Formula  Symmetry  System  Method  Remark  Result
Mo₇RuN₈  P3m1, trigonal  point defect Hᵢ (q = 0), 32-atom cell  HSE06  -  density of states N(E) averaged over approximately E_F ± 0.4 eV 0.240 states/eV per atom
ZrMoS₂Te₂  P3m1, trigonal  point defect V_S (q = 0) (next to 3 Mo), 24-atom cell  r²SCAN  -  density of states N(E) averaged over approximately E_F ± 0.4 eV 0.488 states/eV per atom
Sr₂Pd₄P₃Sb  P4̄m2, tetragonal  -  r²SCAN  -  density of states N(E) averaged over approximately E_F ± 0.4 eV 0.463 states/eV per atom
SnW2MoS8  Pmm2  In substituting for W (site 1 of 2), 1 in 4  r2SCAN+D3(BJ)  -  density of states N(E) averaged over approximately E_F ± 0.4 eV 0.382 states/eV per atom
Y₃Co₂Sn₃  P1̄, triclinic  point defect Pb_Sn (3-fold site), 1 in 12  HSE12  -  density of states N(E) averaged over approximately E_F ± 0.4 eV 0.382 states/eV per atom
Pd3Cu7  P-1  Ni substituting for Pd (next to 12 Cu), 1 in 9  HSE06  -  density of states N(E) averaged over approximately E_F ± 0.4 eV 0.229 states/eV per atom
MnAgIn₂Te₄  I4̄2m, tetragonal  -  PBEsol  -  density of states N(E) averaged over approximately E_F ± 0.4 eV 0.317 states/eV per atom; near-E_F spin polarization -64.11 %; largest on-site spin moment 3.914 μ_B
Y₆GaBi₂  P6̄2m, hexagonal  -  LDA  -  density of states N(E) averaged over approximately E_F ± 0.4 eV 1.412 states/eV per atom
HfZr5N5  C2/m  -  r²SCAN  -  density of states N(E) averaged over approximately E_F ± 0.4 eV 0.364 states/eV per atom
MgY₂S₃  P3̄m1, trigonal  -  LDA  doubtful  density of states N(E) averaged over approximately E_F ± 0.4 eV 0.256 states/eV per atom
Mg₆ZnGa  C2/m, monoclinic  point defect Cᵢ (q = 0), 32-atom cell  HSE06  -  density of states N(E) averaged over approximately E_F ± 0.4 eV 0.326 states/eV per atom
BaCa₃La₂N₄  Pm, monoclinic  -  rev-vdW-DF2  -  density of states N(E) averaged over approximately E_F ± 0.4 eV 0.270 states/eV per atom; Ca₂LaN₂–Ba₂LaN₂ mixing energy (R3̄m endmembers as reference) 11.47 meV atom⁻¹
Ba₂Ta₁₅O₃₂  R3̄, rhombohedral  -  PBEsol  -  density of states N(E) averaged over approximately E_F ± 0.4 eV 0.198 states/eV per atom; Hill shear modulus 72.17 GPa; polycrystalline Young's modulus (Hill) 183.9 GPa; elastic tensor component C11 247.2 GPa; elastic tensor component C12 77.45 GPa; elastic tensor component C13 97.21 GPa
Ti₅Ta₅W₂  C2/m, monoclinic  point defect Ti_Ta (q = 0) (site 1 of 3), 36-atom cell  r²SCAN  -  density of states N(E) averaged over approximately E_F ± 0.4 eV 1.296 states/eV per atom
NbFe₄Pd  F4̄3m, cubic  point defect Nb_Pd (q = 0), 24-atom cell  LDA  -  density of states N(E) averaged over approximately E_F ± 0.4 eV 1.140 states/eV per atom; near-E_F spin polarization -9.86 %; net magnetic moment of the simulation cell (spin only) 23.14 μ_B; largest on-site spin moment 1.564 μ_B
Hf₆MnAsP  P6̄, hexagonal  -  PBEsol+SOC  -  density of states N(E) averaged over approximately E_F ± 0.4 eV 0.803 states/eV per atom; largest on-site spin moment 0.740 μ_B; largest orbital moment magnitude on any atom 0.023 μ_B
U₂CuAuSn₂  P6̄m2, hexagonal  point defect Ga_Sn (next to 2 Au, 3 Cu and 6 U), 25% Ga  PBEsol+SOC  -  density of states N(E) averaged over approximately E_F ± 0.4 eV 1.563 states/eV per atom; net magnetic moment of the simulation cell (spin only) 8.654 μ_B; largest on-site spin moment 1.996 μ_B; largest orbital moment magnitude on any atom 1.070 μ_B
A15 Mo3Si  Pm-3n  V substituting for Si, 1 in 8  LDA  -  density of states N(E) averaged over approximately E_F ± 0.4 eV 0.592 states/eV per atom
TiMoCu  P4/nmm, tetragonal  -  HISS  -  density of states N(E) averaged over approximately E_F ± 0.4 eV 0.375 states/eV per atom
TaWSSe₃  Cm, monoclinic  -  rev-vdW-DF2  -  density of states N(E) averaged over approximately E_F ± 0.4 eV 0.349 states/eV per atom
IrPt₃  Pm3̄m, cubic  point defect Hᵢ (q = 0), 32-atom cell  PBEsol  -  density of states N(E) averaged over approximately E_F ± 0.4 eV 1.352 states/eV per atom
YAgCuIn  F-43m  neutral Cu-on-Ag antisite, 32-atom cell  HSE06  -  density of states N(E) averaged over approximately E_F ± 0.4 eV 0.276 states/eV per atom
Ca2Rh3PtSn4  P-4m2  neutral Rh vacancy (5-fold site), 30-atom cell  BEEF-vdW  -  density of states N(E) averaged over approximately E_F ± 0.4 eV 0.565 states/eV per atom
Fe₂NiP  I4̄, tetragonal  -  PBEsol  -  density of states N(E) averaged over approximately E_F ± 0.4 eV 0.806 states/eV per atom; near-E_F spin polarization -21.93 %; largest on-site spin moment 2.158 μ_B
LaPd₆Bi  P4/mmm, tetragonal  point defect Sn_Bi, 1 in 4  BLYP  -  density of states N(E) averaged over approximately E_F ± 0.4 eV 0.349 states/eV per atom
SrAu₃Ag₂  P6/mmm, hexagonal  point defect Li_Au, 1 in 18  HSE06  -  density of states N(E) averaged over approximately E_F ± 0.4 eV 0.322 states/eV per atom
HfZrAs₂S₂  C2, monoclinic  point defect P_As, 1 in 10  r²SCAN  -  density of states N(E) averaged over approximately E_F ± 0.4 eV 0.162 states/eV per atom
La4Pt3Au  Pmm2  -  HSE06  -  density of states N(E) averaged over approximately E_F ± 0.4 eV 0.655 states/eV per atom
1T-NbS₂  P3̄m1, trigonal  -  SCAN+rVV10  -  density of states N(E) averaged over approximately E_F ± 0.4 eV 0.514 states/eV per atom
Zr₂Ag₃  I4/mmm, tetragonal  -  r²SCAN  -  density of states N(E) averaged over approximately E_F ± 0.4 eV 0.453 states/eV per atom
Y₅Sc₄Rh₄  I4/m, tetragonal  -  vdW-DF3-opt2  -  density of states N(E) averaged over approximately E_F ± 0.4 eV 1.072 states/eV per atom
NbNi₂Si₂  I4/mmm, tetragonal  point defect Nb_Si (q = 0), 25-atom cell  r2SCAN+rVV10  -  density of states N(E) averaged over approximately E_F ± 0.4 eV 0.493 states/eV per atom